{"compound": "isolated Ta atom on substrate-free 1H-WSe2 single layer with a same-side Se vacancy pair on nearest-neighbour sites of the upper face", "system": "at the saddle point for penetration through the sheet", "method": "r²SCAN+rVV10", "z − z_mid, with z_mid the mid-plane of the sheet [Å]": -3.03, "Ta Bader charge [e]": 0.96, "site-projected moment of Ta (Hirshfeld scheme) [μ_B]": 2.18, "net spin moment [μ_B]": 3, "closest Ta–Se distance [Å]": 2.44, "closest Ta–W distance [Å]": 2.94}
{"compound": "Pd adatom on free-standing 1L 1H-WSe2 with one V_W point defect", "system": "adatom arriving from the upper side, at its relaxed position", "method": "r²SCAN+rVV10", "remark": "this method missed its lab check", "z − z_mid, with z_mid the mid-plane of the sheet [Å]": 0.18}
{"compound": "one Fe atom on free-standing monolayer h-BN with a 21.8° tilt boundary of pentagons and heptagons, with N-N bonds", "system": "where it lands from below", "method": "r²SCAN+rVV10", "remark": "this method missed its lab check", "z − z_mid, with z_mid the mid-plane of the sheet [Å]": -2.01}
{"compound": "single Pt atom on free-standing monolayer 1H-MoS2 with a V_MoS3 vacancy complex (one Mo and three neighbouring S, cut from the upper face)", "system": "adatom arriving from the upper side, at its relaxed position", "method": "r²SCAN+rVV10", "remark": "this method missed its lab check", "z − z_mid, with z_mid the mid-plane of the sheet [Å]": 1.43}
{"compound": "one tantalum atom on an unsupported 1H-phase MoTe2 monolayer with one tellurium vacancy on the upper side", "system": "at the saddle point for penetration through the sheet", "method": "r²SCAN+rVV10", "z − z_mid, with z_mid the mid-plane of the sheet [Å]": -1.32, "Ta Bader charge [e]": 0.95, "site-projected moment of Ta (Hirshfeld scheme) [μ_B]": 0.05, "net spin moment [μ_B]": 1, "closest Ta–Mo distance [Å]": 2.64, "closest Ta–Te distance [Å]": 2.65}
{"compound": "one tungsten atom on an unsupported 1H-phase WS2 monolayer with one sulfur vacancy on the upper side", "system": "adsorption geometry, approach from the underside", "method": "r²SCAN+rVV10", "remark": "this method missed its lab check", "z − z_mid, with z_mid the mid-plane of the sheet [Å]": -1.43}
{"compound": "one Pd atom on free-standing monolayer 1T-ZrS2 with one S vacancy in the upper face", "system": "at the transition state for passing through", "method": "r²SCAN+rVV10", "z − z_mid, with z_mid the mid-plane of the sheet [Å]": -0.07, "Pd Bader charge [e]": -0.23, "closest Pd–S distance [Å]": 2.49, "closest Pd–Zr distance [Å]": 2.58, "distortion energy of the sheet [eV]": 0.48}
{"compound": "single Sb atom on unsupported 1H-phase MoS2 monolayer with one substitutional O at an upper-face S site", "system": "adsorption geometry, approach from the underside", "method": "r²SCAN+rVV10", "remark": "this method missed its lab check", "z − z_mid, with z_mid the mid-plane of the sheet [Å]": -4.01}